According to DFT (r2SCAN), YIr<sub>3</sub>B<sub>2</sub> in P6/mmm has a √⟨u_c²⟩ of Y at 298 K of 0.062 angstrom, an Y RMS displacement ⊥ c at 298 K of 0.091 angstrom, a √⟨u_c²⟩ of Ir at 298 K of 0.093 angstrom, an Ir RMS displacement ⊥ c at 298 K of 0.059 angstrom, a √⟨u_c²⟩ of B at 298 K of 0.071 angstrom and a B RMS displacement ⊥ c at 298 K of 0.090 angstrom.
At the r2SCAN+rVV10 level, Ga<sub>4</sub>SnSb<sub>2</sub>Te in I-42m shows a √⟨u_c²⟩ of Te at 298 K of 0.100 angstrom and a Te RMS displacement ⊥ c at 298 K of 0.103 angstrom.
According to DFT (r2SCAN), Cs<sub>2</sub>SO<sub>4</sub> in Pnma has a √⟨u_a²⟩ of O at 298 K of 0.163 angstrom, a square root of the b-axis mean-square displacement of O at 298 K of 0.157 angstrom and a √⟨u_c²⟩ of O at 298 K of 0.157 angstrom.
According to DFT (r2SCAN), Zr<sub>2</sub>Cu<sub>2</sub>In in P4<sub>2</sub>/mnm has a √⟨u_c²⟩ of Zr at 298 K of 0.073 angstrom, a Zr RMS displacement ⊥ c at 298 K of 0.073 angstrom, a √⟨u_c²⟩ of Cu at 298 K of 0.084 angstrom, a Cu RMS displacement ⊥ c at 298 K of 0.077 angstrom, a √⟨u_c²⟩ of In at 298 K of 0.090 angstrom and an In RMS displacement ⊥ c at 298 K of 0.075 angstrom.
At the DFT (r2SCAN) level, NdZnPO in R-3m shows a √⟨u_c²⟩ of O at 298 K of 0.077 angstrom and an O RMS displacement ⊥ c at 298 K of 0.080 angstrom.
At the DFT (r2SCAN) level, CaTe<sub>2</sub>O<sub>5</sub> in P2<sub>1</sub>/c shows a √⟨u_a²⟩ of O at 298 K of 0.128 angstrom, a square root of the b-axis mean-square displacement of O at 298 K of 0.126 angstrom and a √⟨u_c²⟩ of O at 298 K of 0.116 angstrom.
At the DFT (r2SCAN) level, ZrTi<sub>3</sub>N<sub>4</sub> in Cmmm shows a √⟨u_a²⟩ of N at 298 K of 0.059 angstrom, a square root of the b-axis mean-square displacement of N at 298 K of 0.062 angstrom and a √⟨u_c²⟩ of N at 298 K of 0.059 angstrom.
According to DFT (r2SCAN), KH<sub>2</sub>PO<sub>2</sub> in C2/c has a √⟨u_a²⟩ of K at 298 K of 0.149 angstrom, a square root of the b-axis mean-square displacement of K at 298 K of 0.170 angstrom, a √⟨u_c²⟩ of K at 298 K of 0.151 angstrom, a √⟨u_a²⟩ of H at 298 K of 0.273 angstrom, a square root of the b-axis mean-square displacement of H at 298 K of 0.266 angstrom and a √⟨u_c²⟩ of H at 298 K of 0.261 angstrom.